Compound	Space group	System	Functional	Remark	Theoretical band gap [eV]	observed
GaInB$_{2}$N$_{4}$	Cm	-	PBE0	-	3.94	-
CsRbSnI6	F-43m	-	HSE03	-	0.49	-
CsRbHfCl$_{6}$	F$\bar{4}$3m	-	WC	-	4.21	-
CdNiTe$_{2}$	Cm	-	GGA-PBEsol	-	0.00	-
ZnPb	Pmma	-	r²SCAN	-	0.00	-
YTaO$_{4}$ (yttrium tantalate)	P$\bar{4}$m2	-	GGA-PBE	-	2.41	YTaO4 (phase not stated): optical gap 5.0 eV (luminescence excitation spectrum)
B2NP	P-3m1	at 3 GPa	GFN1-xTB (tight binding)	-	0.00	-
ordered WSe$_{1.5}$S$_{0.5}$	-	2D form, isotropic in-plane strain of +1%	HSE06@PBE	-	1.95	-
ordered Hf$_{0.75}$Zr$_{0.25}$Se$_{2}$	C2/m	(100) in-plane biaxial strain of -1%	PBE+D3(BJ)	doubtful: the gap is so narrow that the bands may be crossed or inverted	0.07	-
Pb₄SSeTe₂	Pmm2	biaxial ε∥ = +1.6%, (001) plane	HSE	doubtful: the step to a band edge, which was taken from another method's bands, may not hold here	0.96	-
ZrGeO$_{4}$ (zirconium germanate)	Cmmm	-	GW (G0W0 from PBE)	-	3.02	-
Ga$_{3}$AlB$_{2}$N$_{6}$	Amm2	at p = 1 GPa	HSE06@PBE	-	3.35	-
Fe$_{3}$TlSe$_{3}$	P6$_{3}$/m	FM	GGA-PBE	-	0.00	-
indium gallium aluminum oxide (InGaAl₂O₆)	Cm, no. 8	-	LDA	-	2.69	-
ZnHfTa$_{2}$O$_{8}$	P2	-	TPSS	-	3.78	-
ScYAl$_{2}$O$_{6}$	Imm2	-	GGA-PBE	-	3.84	-
zinc-blende Si$_{0.5}$Ge$_{0.5}$	-	-	r²SCAN	-	0.78	Si0.5Ge0.5 (alloy, amorphous): optical gap 1.45 eV (film, hydrogenated a-Si,Ge:H, about 50 at.% Ge, glow discharge, Tauc plot)
ZrPt$_{2}$Se$_{6}$	P$\bar{3}$m1	-	SCAN	-	0.00	-
KMgSb	P4/nmm	-	GW (G0W0 from PBE)	-	1.97	-
AuSe$_{2}$NbO$_{7}$	Cmcm	same cell size and shape as AgSe$_{2}$NbO$_{7}$	r²SCAN+D3(BJ)	-	0.90	-
K3P	P63/mmc	-	PBE0	-	1.53	-
Cd$_{2}$HgSeTe$_{2}$	P3m1	-	r²SCAN+rVV10	-	0.18	-
NbMo3C2N2	Pmm2	-	LDA	-	0.00	-
YScGaN3	P3m1	-	PW91	-	0.83	-